Simulation summary

Zr6RuZn5 in Cmmm | r2SCAN meta-GGA | colour CIELAB (L*) 80 | colour CIELAB (a*) -2 | colour CIELAB (b*) 4 | colour CIELAB (C*) 4
SrPd9Sb2 in I4_1/amd | r2SCAN meta-GGA | resistivity times mean free path along worst axis 32.4 ×10⁻¹⁶ Ω m²
La4GeSiN in Cmcm | r2SCAN meta-GGA | states at the Fermi level per eV per atom of its element (La 5d) 0.63 | states at the Fermi level per eV per atom of its element (La 4f) 0.073 | states at the Fermi level per eV per atom of its element (Ge 4s) 0.005 | states at the Fermi level per eV per atom of its element (Ge 4p) 0.11 | states at the Fermi level per eV per atom of its element (Si 3p) 0.13 | states at the Fermi level per eV per atom of its element (N 2p) 0.042
AgNpO2(SeO3) in P-1 | r2SCAN meta-GGA | elastic constant (C45) 2.0 GPa | elastic constant (C46) -0.5 GPa | elastic constant (C56) -1.1 GPa
Sc12FeIn3 in Cmmm | r2SCAN meta-GGA | energy of formation -0.2 eV per atom
CeCuSn in P6_3/mmc, recoil-free γ-ray resonance absorption by tin-119 | r2SCAN meta-GGA | isomer shift against CaSnO3 or SnO2 (Sn) 1.70 mm/s | quadrupole splitting (Sn) 0.21 mm/s | field gradient Vzz (Sn) -2.50 ×10²¹ V/m² | field gradient's asymmetry (Sn) 0.00
AgSb4Se7 in P-3m1 | r2SCAN+rVV10 | electrons per atom (filled shells, Ag 4d) 9.8 | band centre from the Fermi level (filled shells, Ag 4d) -4.06 eV | electrons per atom (filled shells, Sb 5s) 1.9 | band centre from the Fermi level (filled shells, Sb 5s) -8.77 eV | electrons per atom (filled shells, Sb 5p) 2.5 | electrons per atom (filled shells, Se 4p) 4.5
Ag2Ga2GeO6 in C2/m | r2SCAN meta-GGA | gap slope with pressure 23.5 meV/GPa | calculated gap slope with log volume -2.85 eV | calculated least direct gap slope with log volume -2.14 eV | hydrostatic bulk modulus 121 GPa
Fe4Pt5Zn in P4/mmm | r2SCAN meta-GGA | mean Bader charge (Fe) 0.80 e | mean Bader charge (Pt) -0.76 e | mean Bader charge (Zn) 0.61 e
Ba3Al2P4 in C2/c | r2SCAN+rVV10 | distance to the next valence band 0.16 eV
CoRh5Ir4 in P4/mmm | r2SCAN meta-GGA | states at Fermi level with spin-orbit coupling 1.07 per eV per atom | cohesive energy with spin-orbit coupling 5.66 eV/atom
Ba3GaS4Br in Pnma | r2SCAN+rVV10 | elastic constant (C44) 27.4 GPa | elastic constant (C55) 22.5 GPa | elastic constant (C66) 20.6 GPa
V2W3Mo2 in C2/m | r2SCAN meta-GGA | interband ε2 (3 eV) 21 | interband ε2 (5 eV) 22
SrTe2O6 in P312 | r2SCAN meta-GGA | mean Bader basin volume (Sr) 18.2 Å³ | mean Bader basin volume (Te) 11.9 Å³ | mean Bader basin volume (O) 16.1 Å³
Li3Tb2HoSe6 in C2/m | r2SCAN meta-GGA (remark: 4f levels left out) | energy above hull 0.0 meV/atom | density 5.84 g/cm³
Sr3IrO6 in P2_1/c | r2SCAN shifted to the HSE06 gap | refractive index at long wavelengths 2.24 | electronic permittivity 5.03 | refractive index at 589 nm 2.57 | birefringence at long wavelengths 0.055 | birefringence at 589 nm 0.205 | onset of direct absorption at 1 per μm 2.30 eV
Ti2Ir3Al2 in R-3m | r2SCAN meta-GGA | nearest neighbours (Ti–Ir) 2.56 Å | nearest neighbours (Ir–Al) 2.58 Å
C2H10ClN2O2P in P2_1 | r2SCAN+rVV10 | electrons per atom (filled shells, O 2p) 5.0 | band centre from the valence band top (filled shells, O 2p) -2.09 eV | electrons per atom (filled shells, N 2p) 3.9 | band centre from the valence band top (filled shells, N 2p) -7.00 eV | electrons per atom (filled shells, Cl 3p) 5.7 | band centre from the valence band top (filled shells, Cl 3p) -0.50 eV
Sc2Zn2Ga in C2/m | r2SCAN meta-GGA | energy of formation -0.5 eV per atom
CdZn4Se5 in I-4m2 | r2SCAN meta-GGA | distance to the next valence band 0.00 eV
Mg3MnO2(BO3)2 in C2/m | r2SCAN+U | gap slope with pressure 24.2 meV/GPa | calculated gap slope with log volume -3.73 eV | calculated least direct gap slope with log volume -2.86 eV | log moment slope with log volume 0.66 | hydrostatic bulk modulus 154 GPa
Sc2NiCu in P4/mmm | r2SCAN meta-GGA | unscreened plasma energy of free electrons 5.95 eV | lowest plasmon 13.30 eV | plasmonic quality −ε1/ε2 at 633 nm 0.04 | sunlight absorbed by an opaque piece 40 % | daylight through a 10 nm film 45 % | width of hyperbolic range 0.00 eV
Sc4AgIn in C2/m | r2SCAN meta-GGA | site moments (Ag) 0.04 μB
La4AlSn8 in Pmm2 | r2SCAN meta-GGA | volume 29 Å³ per atom
AmMo(PO4)2 in C2/m | HSE06 hybrid DFT | calculated least direct gap 1.92 eV
TmRu2Si2 in I4/mmm | r2SCAN meta-GGA | states at the Fermi level 0.43 per eV per atom
Ca2Mg3Ir2 in C2/m | r2SCAN meta-GGA | elastic constant (C44) 51.4 GPa | elastic constant (C55) 25.6 GPa | elastic constant (C66) 36.4 GPa | elastic constant (C15) -0.4 GPa | elastic constant (C25) 9.4 GPa | elastic constant (C35) 9.9 GPa
Rb2CaHgF6 in Fm-3m | r2SCAN meta-GGA | mean electron mass 0.72 electron masses
LaNpF6 in Imm2 | r2SCAN meta-GGA | net moment 0.5 μB per atom
Ag4ZnIn in C2/m | r2SCAN meta-GGA | interband ε2 (0.5 eV) 76 | interband ε2 (0.75 eV) 37 | interband ε2 (1 eV) 26 | interband ε2 (1.25 eV) 19 | interband ε2 (1.5 eV) 14 | interband ε2 (2 eV) 9.5
C15H15NO3S in P-1 | r2SCAN+rVV10 | electrons per atom (filled shells, C 2p) 2.9 | band centre from the valence band top (filled shells, C 2p) -4.17 eV | electrons per atom (filled shells, H 1s) 0.7 | band centre from the valence band top (filled shells, H 1s) -5.16 eV | electrons per atom (filled shells, O 2p) 4.7 | band centre from the valence band top (filled shells, O 2p) -3.34 eV
YAuIn2 in P4/mmm | r2SCAN meta-GGA | mean Bader charge (Y) 1.60 e | mean Bader charge (Au) -1.21 e | mean Bader charge (In) -0.19 e